DFT results

formula; symmetry; functional; remark; formation enthalpy [eV atom⁻¹]
SrZn2O3; Immm; r2SCAN meta-GGA; -; -2.09
SrCaAg4S4; C2/m; SCAN; doubtful: it includes the strain energy of another functional's geometry; -1.03